DFT results

PBEsol predicts that Ga incorporated on the In sublattice (14-fold site) in SrCaLa2In4 [R-3m] (on 1 of 16 sublattice sites) has a density of electronic states g(E) within roughly 0.4 eV on either side of the Fermi level of 0.698 states/eV per atom.
HSE06 predicts that Ga incorporated on the In sublattice (site 1 of 3) in Y2PdIn8 [P4/mmm] (on 1 of 24 sublattice sites) has a substitution energy E_sub of 0.03 eV.
PBEsol gives BaS2 (barium disulfide) [C2/c] a ΔHf of -1.50 eV atom⁻¹.
rev-vdW-DF2 gives the SrHN (110) surface [I4mm] (film thickness 15.9 Å) a calculated lowest direct band-gap energy E_dir of 0.761 eV.
HSE06 gives HfNb2WSi2 [Fmm2] an average volume per atom of 16.2 Å3/atom.
PBEsol predicts that Cs2CoSe2F [P-3m1] (remark: doubtful: a label or description may not fit the structure that was computed) has an electron effective mass m* of 0.65 m0.
HSE06 gives a (100)-oriented slab of Ti2Nb3Ru5 (parent-cubic {211} orientation, thickness of about 13 Å, with replacement of the outermost ruthenium by nickel) a density of electronic states g(E) within roughly 0.2 eV on either side of the Fermi level of 0.377 states/eV per atom.
HSE06 predicts that the Sr3Pd2Ge4 (001) surface [C2/m] (film thickness 17.5 Å) has a density of electronic states g(E) within roughly 0.2 eV on either side of the Fermi level of 0.283 states/eV per atom.
optB88-vdW predicts that the Mg2Au3Ag3 (100) surface [Immm] (film thickness 9.6 Å) (remark: doubtful) has a density of electronic states g(E) within roughly 0.2 eV on either side of the Fermi level of 0.324 states/eV per atom.
rev-vdW-DF2 gives a neutral Zn vacancy (site 4 of 5) in La2Zn7Ga [P-4m2] (30-atom cell) a density of electronic states g(E) within roughly 0.4 eV on either side of the Fermi level of 0.623 states/eV per atom.
r²SCAN+SOC gives ordered Ta0.5Nb0.5Mo5 [C2/m] an average volume per atom of 16.0 Å3/atom.
r²SCAN gives the ScNiCu (110) surface [I4mm] (film thickness 9.0 Å) a density of electronic states g(E) within roughly 0.2 eV on either side of the Fermi level of 0.690 states/eV per atom.